First-principles data

With DFT-r2SCAN, we obtain for Y4HfZn5 (space group P4/mmm) a mean Bader charge (Y) of 1.47 e, a mean Bader charge (Hf) of 1.08 e and a mean Bader charge (Zn) of -1.39 e.
With r2SCAN+U+rVV10, we obtain for TlCaVBr₆ (space group C2/c) a mean Bader charge (Tl) of 0.73 e, a mean Bader charge (Ca) of 1.56 e, a mean Bader charge (V) of 1.65 e and a mean Bader charge (Br) of -0.66 e.
With r2SCAN+rVV10, we obtain for Sn₄Se₃S (space group Pmn2₁) a mean Bader charge (Sn) of 0.94 e, a mean Bader charge (Se) of -0.91 e and a mean Bader charge (S) of -1.04 e.
With DFT-r2SCAN, we obtain for Li₄RuTcO₆ (space group C2) a mean Bader charge (Li) of 0.90 e, a mean Bader charge (Ru) of 1.63 e, a mean Bader charge (Tc) of 2.07 e and a mean Bader charge (O) of -1.22 e.
With r2SCAN+rVV10, we obtain for CsCe₂AgSe₄ (space group Cmcm) a mean Bader charge (Cs) of 0.78 e, a mean Bader charge (Ag) of 0.19 e, a mean Bader charge (Ce) of 1.81 e and a mean Bader charge (Se) of -1.15 e.
With DFT-r2SCAN, we obtain for YHf₂In₄ (space group I4/mmm) a mean Bader charge (Y) of 1.57 e, a mean Bader charge (Hf) of 0.91 e and a mean Bader charge (In) of -0.85 e.
Calculations on HgSe (space group Pm-3n) with r2SCAN+rVV10 yield a mean Bader charge (Hg) of 0.44 e and a mean Bader charge (Se) of -0.44 e.
With DFT-r2SCAN, we obtain for NbGa₂Al (space group I-4m2) a mean Bader charge (Nb) of 0.40 e, a mean Bader charge (Ga) of -0.63 e and a mean Bader charge (Al) of 0.87 e.
With DFT-r2SCAN, we obtain for PuSeF (space group P21/m) a mean Bader charge (Pu) of 1.99 e, a mean Bader charge (Se) of -1.19 e and a mean Bader charge (F) of -0.80 e.
With DFT-r2SCAN, we obtain for NaRhF₄ (space group P2₁/c) a mean Bader charge (Na) of 0.91 e, a mean Bader charge (Rh) of 1.69 e and a mean Bader charge (F) of -0.65 e.
Calculations on LaFe₂SiC (space group Cmcm) with DFT-r2SCAN yield a mean Bader charge (La) of 1.61 e, a mean Bader charge (Fe) of 0.25 e, a mean Bader charge (Si) of -0.70 e and a mean Bader charge (C) of -1.41 e.
With DFT-r2SCAN, we obtain for TiMo₃As₄ (space group Pm) a mean Bader charge (Ti) of 1.40 e, a mean Bader charge (Mo) of 0.66 e and a mean Bader charge (As) of -0.85 e.
Calculations on Ca4Cu5Ge3 (space group Cm) with DFT-r2SCAN yield a mean Bader charge (Ca) of 1.36 e, a mean Bader charge (Cu) of -0.54 e and a mean Bader charge (Ge) of -0.92 e.
With DFT-r2SCAN, we obtain for Zr₂ZnGa₂ (space group C2/m) a mean Bader charge (Zr) of 1.34 e, a mean Bader charge (Zn) of -0.60 e and a mean Bader charge (Ga) of -1.04 e.
With DFT-r2SCAN, we obtain for Sr₂Pd₆Ge (space group Fm-3m) a mean Bader charge (Sr) of 1.36 e, a mean Bader charge (Pd) of -0.50 e and a mean Bader charge (Ge) of 0.27 e.
Calculations on Zr3Al5 (space group I4/mmm) with DFT-r2SCAN yield a mean Bader charge (Zr) of 0.76 e and a mean Bader charge (Al) of -0.46 e.
Calculations on SrMg₂Zn₃ (space group Cmcm) with DFT-r2SCAN yield a mean Bader charge (Sr) of 1.37 e, a mean Bader charge (Mg) of 1.40 e and a mean Bader charge (Zn) of -1.39 e.
With DFT-r2SCAN, we obtain for Ni₃Pt (space group Pmm2) a mean Bader charge (Ni) of 0.19 e and a mean Bader charge (Pt) of -0.57 e.
Calculations on CsYBe2Cl8 (space group R-3) with r2SCAN+rVV10 yield a mean Bader charge (Cs) of 0.89 e, a mean Bader charge (Y) of 2.21 e, a mean Bader charge (Be) of 1.73 e and a mean Bader charge (Cl) of -0.82 e.
Calculations on Sr₂PtGa₁₀ (space group I4/mmm) with DFT-r2SCAN yield a mean Bader charge (Sr) of 1.37 e, a mean Bader charge (Pt) of -1.38 e and a mean Bader charge (Ga) of -0.13 e.
With DFT-r2SCAN, we obtain for Na₃SiO₃(OH)·H₂O (space group P2₁/c) a mean Bader charge (Na) of 0.88 e, a mean Bader charge (H) of 0.62 e, a mean Bader charge (Si) of 3.29 e and a mean Bader charge (O) of -1.56 e.
With DFT-r2SCAN, we obtain for NiCuZn₅ (space group P4/mmm) a mean Bader charge (Ni) of -0.44 e, a mean Bader charge (Cu) of -0.29 e and a mean Bader charge (Zn) of 0.15 e.
With r2SCAN+rVV10, we obtain for C₇H₆N₂O₈ (space group C2) a mean Bader charge (C) of 0.46 e, a mean Bader charge (H) of 0.49 e, a mean Bader charge (O) of -0.86 e and a mean Bader charge (N) of 0.35 e.
With DFT-r2SCAN, we obtain for Ti3MnFe4 (space group P4/mmm) a mean Bader charge (Ti) of 1.19 e, a mean Bader charge (Mn) of 0.15 e and a mean Bader charge (Fe) of -0.93 e.